DFT results

1. amorphous In-Ga-Zn oxide (In:Ga:Zn = 2:1:2), O atom (bonded to 3 In and 1 Zn; 2.92 Å from the defect) at an O vacancy holding one H (charge -1; as H on metal; the missing O was bonded to 2 Ga and 1 Zn; nearest metals Zn at 1.7 Å, Ga at 1.8 Å, Ga at 2.6 Å, Zn at 2.9 Å and In at 3.2 Å): DFT (r2SCAN) (remark: such values missed their lab check; a learned potential made the glass; it may ionize in a larger cell; metals trap two of the electrons, and in HSE06 such forms are almost never as stable as charge +1; includes a lasting rearrangement of the glass) C_Q(¹⁷O) 4.20 MHz, EFG asymmetry parameter η 0.32
2. dinickel silicide (Pnma, No. 62), (1 0 1) face, outer planes as cut: Ni/Ni/Ni/Si at depths of 0.0/0.1/0.4/0.7 Å, axes: 5.0 × 3.7 × 7.0 Å: rev-vdW-DF2 (remark: not checked against measurements) surface energy per unit area (at mid-range chemical potentials) 2.65 J/m2, surface energy per unit area (Si-poor limit) 2.54 J/m2, surface energy per unit area (Si-rich limit) 2.75 J/m2
3. titanium disilicide (Fddd, No. 70), freestanding (001) thin film (t = 0.64 nm), axes a, b, c in increasing length, film of 3 atomic layers with an ordered N adsorbate layer of 5.1 atoms per nm² on top, conduction along [1-10] at 300 K: DFT (r2SCAN) (remark: not checked against measurements) Sharvin conductance per unit width with E<sub>F</sub> shifted by -0.2 eV 3.16 G₀/nm, Sharvin conductance per unit width with E<sub>F</sub> shifted by -0.1 eV 2.71 G₀/nm, Sharvin conductance per unit width with E<sub>F</sub> shifted by +0.1 eV 2.92 G₀/nm, Sharvin conductance per unit width with E<sub>F</sub> shifted by +0.2 eV 4.07 G₀/nm
4. amorphous 2:3:1 indium-gallium-zinc oxide, O atom (bonded to 3 Ga; 3.04 Å from the defect) at an O vacancy (charge 0; the missing O was bonded to 1 In and 2 Ga; nearest metals Ga at 1.5 Å, Ga at 1.5 Å, In at 2.3 Å, Ga at 2.7 Å and Ga at 3.5 Å): DFT (r2SCAN) (remark: not checked against measurements; a learned potential made the glass; with the core hole its sign may differ) initial-state oxygen 1s core-electron binding energy minus its mean value in the film without defects 0.56 eV, ΔE<sub>B</sub>(O 1s, initial state) with respect to the same site in the defect-free cell -0.29 eV
5. palladium monosilicide (Pnma, No. 62), 0.2 at.% Si-rich: r²SCAN + transition-state theory with r²SCAN vibrations (remark: this method missed its lab check on diffusion in compounds; a lower path may exist) activation energy for net-transport (non-tracer) diffusion of Si along the c axis at 300 °C 2.57 eV, log10 of the mass-transport (non-tracer) diffusion coefficient of Si along the c axis in cm²/s at 100 °C -33.2, log10 of the mass-transport (non-tracer) diffusion coefficient of Si along the c axis in cm²/s at 300 °C -22.1, log10 of the mass-transport (non-tracer) diffusion coefficient of Si along the c axis in cm²/s at 400 °C -18.8, Arrhenius pre-exponential term for net Si transport diffusivity along [001], not tracer diffusivity 3 cm²/s, ΔV* for Si diffusion ∥ c (net transport, not tracer) 0.83 atomic volumes
6. ordered In<sub>0.125</sub>Al<sub>0.875</sub>N (Cm, No. 8), substitutional potassium impurity at the aluminum site, atomically ordered alloy, substitution at the 2a Wyckoff site, 4 neighbouring N atoms, average site–N distance 1.91 Å: DD-RSH-CAM (remark: a lower state may be missing) zero-phonon line for electron capture in charge state -1 2.64 eV, d<sub>FC</sub> (electron capture, initial charge state -1) 0.86 eV, average vibrational quantum for electron capture by a centre of charge -1 68 meV, lower bound to the Huang-Rhys S factor for electron capture at a centre in charge state -1 12.5, classical NMP barrier (e⁻ capture, initial charge state -1) 0.93 eV, luminescence peak if a centre of charge -1 captures an electron radiatively 1.79 eV
7. bare W(110), reaction Mo(NtBu)2(NMe2)2 → Mo(NtBu)2(NMe2)* + NMe2* (Mo(NtBu)2(NMe2)2 = bis(tert-butylimido)bis(dimethylamido)molybdenum) at a full inhibitor layer of bis(dimethylamino)dimethylsilane (bound by SiMe2(NMe2)2 → SiC4H12N* + C2H6N*; 1.3 per nm²), less one molecule per cell,, 1.48 nm² cell: r²SCAN+rVV10 (remark: not checked against measurements; an unconfirmed saddle; the inhibitors move aside, over an unknown barrier) transition-state energy relative to the separated reactants -3.47 eV, change in transition-state energy due to the inhibitor (inhibited − uninhibited, most favorable site on each) 1.97 eV
8. amorphous 1:1:4 indium-gallium-zinc oxide, Zn atom (bonded to 4 O at 1.92 to 2.07 Å), pristine structure from quench run 2: LAK on r²SCAN geometries (remark: such values missed their lab check; a learned potential made the glass) electric quadrupole interaction constant C_Q(⁶⁷Zn) 26.7 MHz
9. one Na atom on free-standing pristine monolayer InSe, where it lands: r²SCAN+rVV10 Bader charge on the Na atom 0.88 e, shortest Na–Se distance d<sub>min</sub> 2.90 Å
10. monoclinic hafnium oxide, substitutional manganese impurity at the hafnium site, charge -2, spin 5/2, about C1 symmetry, nucleus: Hf with 7 O at 1.96 to 2.28 Å, 3.83 Å from the atom with the most spin: hybrid DFT (HSE06) net unpaired spin inside the atomic Voronoi polyhedron 0.009 electrons, integrated d spin density inside the atomic PAW sphere 0.009 electrons
11. the reaction AlH(Me-amd)* → AlH* + Me-amd* on Al/Rh-terminated RhAl(110), Me-amd: N,N'-dimethylacetamidinate: rev-vdW-DF2 (remark: this method puts whole depositions too far uphill) reaction energy E<sub>rxn</sub>, non-interacting separate adsorbates 0.96 eV
12. Li at an Ti site in a-TiN, sample mean, one value per site: DFT (r2SCAN) (remark: a learned potential made the glass) Bader charge on the Li atom 0.88 e, volume enclosed by the zero-flux surfaces around Li 3.1 Å3, magnetic moment of the lithium atom, m(Li) 0.0 Bohr magnetons, separation of the lithium atom from its closest neighbor 2.02 Å